DFT results

At the r2SCAN meta-GGA level, an O atom (bonded to 3 In, 1 Ga and 1 Zn; 2.75 Å from the defect) at interstitial H (charge -1; as a hydroxyl; nearest metals Zn at 2.5 Å, Zn at 2.6 Å, In at 2.6 Å, In at 2.8 Å and Ga at 2.9 Å) in amorphous InGaZnO₄ (remark: not checked against measurements; a learned potential made the glass; metals trap two of the electrons, and in HSE06 such forms are almost never as stable as charge +1; includes a lasting rearrangement of the glass; without the cell's charged background, about 0.2 eV higher per unit of positive charge; with the core hole its sign may differ) shows an initial-state chemical shift of the O 1s binding energy from its mean in the defect-free film of -0.40 eV and an initial-state O 1s core-level binding energy shift relative to the same atom in the defect-free structure of -0.49 eV.

At the transition-state theory on ωB97M-V//r²SCAN+rVV10 level, RuO4 adsorbed on α-cristobalite SiO₂(101) with a surface NH₂ density of 4.9 nm⁻² (1.63 nm² slab cell, gas phase at 10 Pa) (remark: not checked against measurements; the slab has a lower form; the surface is metastable, as it has a lower form) shows a common logarithm of the fraction of sites occupied by the intact molecule at equilibrium at 250 °C, disregarding reactions of -8.8.

At the GGA-PBEsol level, perovskite-phase RbTaO₃ (stress-free, space group Amm2) (remark: not checked against measurements; its symmetry isn't settled; one mode may be slightly unstable) shows a lowest zone-center optical phonon frequency of the 20-atom cell without LO-TO splitting of 12 1/cm and a max. optical phonon freq. at Γ (20-atom cell, no NAC) of 874 1/cm.

At the PBEsol on HSE06 geometries level, the point defect V_O in monoclinic hafnia (charge state -2, S = 1, O site with 4 Hf neighbors at 2.20 Å on average, approximate C1 symmetry) (remark: the ground state is unsure) shows a total spin population on the Hf atoms of 1.35 electrons and a total spin population on the O atoms of 0.65 electrons.

At the r²SCAN+rVV10 level, W(CO)6 adsorbed on β-Si3N4(0001) with 6.0 F and 6.0 NH per nm² (coverage 0.67 per nm², intact) shows a total Bader charge summed over the adsorbate atoms, net of nuclear charge of 0.01 e and an adsorption-induced vacuum level shift of -0.10 eV.

At the DFT-LDA level, wurtzite AlN with Ca on 4.17% of the cation sites and O on 4.17% of the anion sites (stress-free, one quasi-random Al46Ca2N46O2 cell, single domain) (remark: not checked against measurements) shows a C11 of 369 GPa, a C12 of 144 GPa, a C13 of 116 GPa, a C33 of 334 GPa and a C44 of 108 GPa.

According to r²SCAN+rVV10, the reaction PhPO3H2 → C6H6O3P* + H* (by O-H scission; PhPO3H2 = phenylphosphonic acid) on Ru (0001), bare (slab cell with a surface area of 1.01 nm²) has a q_Bader of the reacting O atom at the transition state of -1.40 e and a q_Bader of the reacting H atom at the transition state of 0.29 e.

According to ωB97M-V//ωB97X-D3(BJ), the gas-phase dissociation HfCl3(SMe)⁺ → HfCl3 + SMe⁺ (remark: not checked against measurements) has a dissociation energy at 0 K of 3.82 eV.

At the ωB97X-D3(BJ) level, gaseous RhF2(OH)⁻ (doublet, anion of: difluoro(hydroxo)rhodium) shows a Hirshfeld charge q(Rh) of 0.27 e, a min. signed Hirshfeld charge on one F atom of -0.47 e, a highest Hirshfeld charge on any F atom of -0.43 e, a Hirshfeld charge on the hydroxyl group of -0.38 e, a spin population (Hirshfeld) of the rhodium atom of 0.84 and a lowest Hirshfeld spin population (Nα − Nβ) on one F atom of 0.00.

At the ωB97M-V/C-PCM//B3LYP-D4 with no outer waters level, Ru(NO₃)₂(H₂O)₄+ + NO₃- = Ru(NO₃)₃(H₂O)₃ + H₂O (aqueous) (ligand, in any protonation state: nitrate) (remark: the same calculation in ωB97M-V/SMD missed its lab check) shows a log10 of the stability constant at 25 °C of 7.5.

According to r²SCAN ΔSCF, an O atom (bonded to 1 Al at 1.77 Å and 2 Hf at 2.12 to 2.16 Å; bonded to the added Al; 2.1 Å into the amorphous HfO2 from the electrode's outer plane) at Al on Ti's site (0.9 Å outside the electrode's outer plane) in a stack of metal-insulator-metal stack (amorphous HfO₂, TiN(001) electrodes, O excess of 5.2 atoms/nm²) (remark: atoms' shifts narrowly missed their lab check; one small model of the interface; the stack has a lower, rebuilt form; includes a wider rearrangement of the stack; atoms move off their sites; the shift's zero is unsure by a few tenths of an eV) has an EB(O 1s) − ⟨EB⟩(O 1s in defect-free amorphous HfO₂, 3–5.5 Å from the metal) of 0.03 eV.

At the HSE06 on r²SCAN geometries level, an O atom (bonded to 3 Ga; 3.09 Å from the defect) at an O vacancy (charge +2; the missing O was bonded to 3 Ga; nearest metals Ga at 2.0 Å, Ga at 2.2 Å, Ga at 2.4 Å, Zn at 3.1 Å and Ga at 3.1 Å) in amorphous ternary oxide containing gallium and zinc in a mole ratio of 2 to 1 (remark: such values missed their lab check; a learned potential made the glass) shows a ¹⁷O quadrupolar coupling constant C_Q of 6.26 MHz.

At the rev-vdW-DF2 level, a 1,3-cyclohexadiene overlayer on iridium(111) (1.03 nm² cell, chd: 1,3-cyclohexadiene) (remark: not checked against measurements) shows an E_ads per adsorbate at 1.0 nm⁻² (average, negative = bound) of -2.53 eV, an E_ads per adsorbate at 1.9 nm⁻² (average, negative = bound) of -2.34 eV and an E_ads per adsorbate at 2.9 nm⁻² (average, negative = bound) of -2.17 eV.

According to rev-vdW-DF2, splitting of CHCHC(O)CHCHCCH* into co-products CHCHC(O)CHCHC* and CH* on the (110) face of molybdenum (remark: not checked against measurements) has a ΔEr (each adsorbed species calculated separately) of -0.47 eV.

At the rev-vdW-DF2 level, the decomposition of surface-bound SiBrN(CH₃)₂ to surface-bound N(CH₃)₂ and SiBr on silicon-terminated tetragonal MoSi₂(112) (remark: not checked against measurements; the surface itself rearranges) shows a ΔEr (each adsorbed species calculated separately) of 0.05 eV.

According to r2SCAN meta-GGA, the point defect Hg_Al in α-aluminum oxide (charge -1, atom: Al with 6 O at 1.91 to 1.92 Å, 3.0 Å from the defect) has a QTAIM atomic charge of Al in the ground state of 2.52 e and a Bader charge difference Δq of Al (defective minus pristine crystal) of 0.01 e.

At the optB88-vdW//rev-vdW-DF2 level, SiI₃OCH(CH₂N(CH₃)₂)(CH₃)/Si-terminated NiSi₂(111) (remark: the same calculation in rev-vdW-DF2 missed its lab check) shows a chemisorption or physisorption energy (negative if bound) of -1.53 eV and a formation energy (against CH4(g), NH3(g), H2O(g), SiH4(g), HI(g) and H2(g)) of -0.08 eV.

According to detailed balance with unit sticking on rev-vdW-DF2, AlH2(Me-amd) adsorbed on Al-terminated RuAl(100) (Me-amd: N,N'-dimethylacetamidinate) (remark: this method missed its lab check on binding energies) has a desorption rate constant at 200 °C, log10(k/s⁻¹) of -5.5, a desorption rate constant at 300 °C, log10(k/s⁻¹) of -1.1 and a desorption rate constant at 400 °C, log10(k/s⁻¹) of 2.0.

According to HISS, the point defect Znᵢ in zinc-blende Si₀.₅Ge₀.₅ (chemically ordered alloy, total spin moment of 1 μ_B in the +1 charge state and 0 μ_B in the 0 charge state) has a configuration coordinate displacement ΔQ for the +1/0 transition of 0.42 amu^½ Å and a peak atomic displacement for the +1/0 charge-state pair of 0.02 Å.

At the CCSD(T)//ωB97X-D3(BJ) level, the splitting of a free Te(CF₃)Cl molecule into neutral Te(CF₃) and Cl fragments (remark: not checked against measurements) shows a dissociation energy at 0 K of 2.52 eV.

At the B2GP-PLYP-D3(BJ)//ωB97X-D3(BJ) level, the gas-phase dissociative electron attachment e⁻ + PH(iPr) → P(iPr)⁻ + H (remark: not checked against measurements) shows a thermochemical onset at 0 K of 2.44 eV.

According to RPBE//rev-vdW-DF2, an adlayer of atomic Br on Al-terminated Al3Ti(110) (1.4 nm² cell) (remark: not checked against measurements; the surface itself rearranges; at best metastable in rev-vdW-DF2; may be far too high, as forms that rebuild the surface were set aside) has a ΔEf per adsorbate at 9.3 nm^-2 vs. Br₂(g), mean of -1.26 eV.

At the transition-state theory on optB88-vdW//r²SCAN+rVV10 level, the reaction Ru(dmbd)(CO)3 → Ru(dmbd)(CO)2* + CO (Ru(dmbd)(CO)3 = tricarbonyl(2,3-dimethylbutadiene)ruthenium) on Co native oxide surface model: wurtzite CoO(0001), 5.7 OH/nm², all bridging (1.40 nm² slab cell, gas phase at 10 Pa) (remark: not checked against measurements; this method nearly closes the oxide's gap) shows a base-10 logarithm of the product desorption rate constant in s⁻¹ at 250 °C of 12.4.

At the PBE0-D3(BJ)//ωB97X-D3(BJ) level, the gas-phase dissociative electron attachment e⁻ + SiMe2Br → SiMeBr + CH3⁻ (remark: not checked against measurements) shows a thermochemical onset at 0 K of 2.60 eV.